First-principles data

[r²SCAN] polar o-ZrO2 co-doped with cation-site Y (6.25%) and anion-site Cl (3.12%), fully relaxed at zero stress, one Zr30Y2O62Cl2 special quasirandom structure, uniform switching path that exchanges the polar and spacer layers (remark: the same calculation in r2SCAN+rVV10 missed its lab check; another path to the same state is lower; real films switch at far lower fields): ideal coercive field from the steepest point of the switching energy profile, forward = 8.7 MV/cm, homogeneous-switching coercive field from the path's steepest slope, backward = 3.7 MV/cm
[LDA] HfO2 (polar orthorhombic Pca2₁) doped with Gd on 6.25% of the cation sublattice and charge-balanced by vacancies on 1.56% of O sites, (001) epitaxial film, biaxial strain of +2%, alloy modelled by one Hf30Gd2O63 SQS, spatially uniform switching where the spacer layers turn polar and the polar layers turn into spacers (remark: the same calculation in r2SCAN+rVV10 missed its lab check; probably an upper bound; real films switch at far lower fields): ideal coercive field from the steepest point of the switching energy profile, forward = 28.4 MV/cm, homogeneous-switching coercive field from the path's steepest slope, backward = 25.4 MV/cm